{"compound": "clean TiN(100) slab", "system": "C atom (bonded to 3 H and C) of intact adsorbed BuSH, at a coverage of 0.86/nm²", "method": "PBEsol ΔSCF on r²SCAN+rVV10 geometries", "remark": "its lab check passed, but had no case like this; the hole is probably overscreened in this small cell", "C 1s binding energy (referenced to the Fermi level, calibrated to one measured line) [eV]": 286.09}
{"compound": "F at the Ir/SiO2 coincidence phase boundary, (111) plane of Ir against the O-terminated (0001) plane of α-quartz SiO2", "system": "one solute per 0.83 nm² of interface, lattice-matched at 13:4 surface cells with a 13.9° twist, mismatch strain of -0.4% and -0.4% taken up by SiO2", "method": "r2SCAN", "remark": "this method missed its lab check; an idealized interface, with no sites tried inside the SiO2; the partner has distorted; a lower, rearranged form isn't counted; the fracture surfaces are metastable; the bare oxygen-rich face may have a lower form", "solute-induced change in the work of separation per solute atom in the Rice-Wang model, solute on the Ir side after fracture (negative = embrittling) [eV]": -0.40, "solute-induced change in work of separation, with the solute on the Ir side after fracture [J m-2]": -0.08}
{"compound": "amorphous In-Ga-Zn-O (In:Ga:Zn = 1:1:4)", "system": "Zn atom (neighbours O at 1.93, 1.93 and 2.03 Å; H at 1.66 Å; nearest metal Zn at 2.92 Å; 1.66 Å from the defect) at an O vacancy holding two H (charge 0; as two H on metals; the missing O was bonded to 4 Zn; nearest metals Zn at 1.9 Å, Zn at 2.0 Å, Zn at 2.1 Å, Zn at 2.1 Å and Zn at 3.7 Å)", "method": "HSE06 ΔSCF on r²SCAN geometries", "remark": "not checked against measurements; a learned potential made the glass; includes a lasting rearrangement of the glass", "XPS chemical shift ΔE_b of the Zn 2p level relative to its mean in the defect-free film [eV]": -0.04}
{"compound": "w-ZnO:Ca with Ca at 8.33% of cation sites", "system": "(0001) epitaxial film, -3% biaxial strain, alloy modeled by one Zn44Ca4O48 SQS", "method": "r2SCAN", "remark": "not checked against measurements", "cell length a [angstrom]": 3.183, "c [angstrom]": 5.398}
{"compound": "iodine–tungsten neutral-atom pair in isolation", "system": "energy: CM frame, scattering: classical, potential: repulsive part, state: lowest found", "method": "scalar-relativistic MP2", "remark": "not checked against measurements", "transport cross section at 100 eV [Å²]": 5.81, "transport cross section at 300 eV [Å²]": 3.75, "transport cross section at 1000 eV [Å²]": 2.13}
{"compound": "amorphous In-Ga-Zn-O (In:Ga:Zn = 4:1:1)", "system": "In atom (neighbours O at 2.14, 2.18, 2.18, 2.24 and 2.36 Å; H at 1.89 Å; nearest metal Zn at 3.14 Å; 1.89 Å from the defect) at interstitial H (charge -1; as H on metal; nearest metals In at 1.9 Å, Zn at 2.0 Å, In at 2.0 Å, Ga at 3.2 Å and In at 3.5 Å)", "method": "r2SCAN", "remark": "not checked against measurements; a learned potential made the glass; usually not the lowest form at this charge; without the cell's charged background, about 0.2 eV higher per unit of positive charge; with the core hole its sign may differ", "initial-state In 1s core-level shift (CLS) from the mean In binding energy in the defect-free film [eV]": -0.01, "In 1s binding energy shift in the initial-state approximation, relative to the same atom without the defect [eV]": 0.06}
{"compound": "bare MgO(100)", "system": "C atom (bonded to 3 H and In; one of 3 alike) of intact adsorbed InMe3, coverage 0.71 per nm²", "method": "HSE06 ΔSCF on r²SCAN+rVV10 geometries", "remark": "not checked against measurements", "C 1s core-level shift relative to C bonded to 3 H and In in gas-phase InMe3 [eV]": -1.39}
{"compound": "surface reaction CH3CH2NHCH3_ads → CH3CHNHCH3_ads + H_ads on single-crystal Ru(0001)", "method": "optB88-vdW//rev-vdW-DF2", "remark": "not checked against measurements", "reaction energy relative to isolated adsorbed species, without coadsorbate interactions [eV]": -0.20}
{"compound": "a-InGaZnO4 (cooling rate 3 K/ps)", "system": "O atom (bonded to 2 In and 1 Ga; 2.02 Å from the defect) at interstitial H (charge +1; as a hydroxyl; nearest metals Zn at 2.6 Å, Ga at 2.6 Å, Zn at 2.7 Å, In at 2.8 Å and In at 3.2 Å)", "method": "HSE06 on r²SCAN geometries", "remark": "such values missed their lab check; a learned potential made the glass; includes a lasting rearrangement of the glass", "C_Q (e²qQ/h) of ¹⁷O [MHz]": 4.66}
{"compound": "amorphous In-Ga-Zn-O (In:Ga:Zn = 1:1:2)", "system": "O atom (bonded to 1 Ga and 3 Zn; 2.61 Å from the defect) at interstitial H (charge -1; as H on metal; nearest metals Ga at 1.6 Å, Zn at 1.9 Å, Zn at 2.3 Å, In at 3.0 Å and Zn at 3.2 Å)", "method": "r2SCAN", "remark": "such values missed their lab check; a learned potential made the glass; usually not the lowest form at this charge; includes a lasting rearrangement of the glass", "C_Q (e²qQ/h) of ¹⁷O [MHz]": -4.32, "quadrupolar asymmetry": 0.20}
{"compound": "non-crystalline In-Ga oxide of metal composition In:Ga = 1:2", "system": "O atom (bonded to 2 In and 1 Ga; 3.72 Å from the defect) at interstitial H (charge +1; as a hydroxyl; nearest metals Ga at 2.5 Å, In at 2.6 Å, In at 2.6 Å, In at 2.9 Å and In at 2.9 Å)", "method": "r2SCAN", "remark": "such values missed their lab check; a learned potential made the glass; includes a lasting rearrangement of the glass", "C_Q (e²qQ/h) of ¹⁷O [MHz]": 4.17, "quadrupolar asymmetry": 0.66}
{"compound": "surface reaction CHNH_ads → HCN_ads + H_ads on single-crystal Mo(110)", "method": "harmonic transition-state theory on RPBE//rev-vdW-DF2", "log10(k_f/s⁻¹) at 200 °C": 3.6, "log10(k_f/s⁻¹) at 300 °C": 5.3, "log10(k_f/s⁻¹) at 400 °C": 6.5, "log10 of the reverse rate coefficient in s⁻¹ per surface site at 300 °C, for unit coverages of the reacting species": -1.5}
{"compound": "aqueous cleavage of the Si-N bond of SiF3-NHSiH3 (a cluster model of silicon nitride) by water (helped by acetic acid)", "system": "1 M etchant, 3 more waters treated explicitly, associative channel", "method": "r²SCAN-D4/SMD//B3LYP-D4", "remark": "this method missed its lab check; the change with temperature is unreliable; ωB97M-V's Si-N barriers are far below those from measured etch rates", "common logarithm of the transition-state theory (TST) rate per bond per second in 1 molar etchant at 80 °C": 7.7}
{"compound": "HfZrO4 (HZO)", "space_group": "Pc", "system": "N_O-C_O associate, polar orthorhombic phase, Hf and Zr in alternate (001) planes, charge -1, on the O site with 2 Hf at 2.12 to 2.24 Å and 2 Zr at 2.15 to 2.26 Å and the O site with 2 Zr at 2.04 to 2.16 Å and 1 Hf at 2.13 Å, atom: N with 1 C at 1.52 Å, 2 Hf at 2.07 to 2.88 Å and 2 Zr at 2.18 Å, part of the defect", "method": "r2SCAN", "ground-state partial charge on nitrogen from Bader analysis [e]": -1.46}
{"compound": "clean monoclinic ZrO2(-111) surface", "system": "Si atom (in Cl2HSi; bonded to H and 2 Cl, and to O of the surface) of reacted SiHCl3 (split into Cl2HSi (on O and Zr) and Cl (on Zr)), at a coverage of 0.75/nm²", "method": "r²SCAN on r²SCAN+rVV10 geometries", "remark": "other products may be lower", "initial-state Bader charge of Si (no core hole) [e]": 2.90, "Bader charge on Si in the core-hole state, including the charge of the hole [e]": 2.44, "increase in the adsorbate's Bader electron population with the core hole (an overestimate of the charge transfer)": 0.33}
{"compound": "amorphous In-Ga-Zn-O (In:Ga:Zn = 2:1:2)", "system": "O atom (bonded to 2 In and 1 Ga at 1.81 to 2.13 Å), quenched structure 4, no defects", "method": "HSE06 on r²SCAN geometries", "remark": "such values missed their lab check; a learned potential made the glass", "C_Q (e²qQ/h) of ¹⁷O [MHz]": 5.59}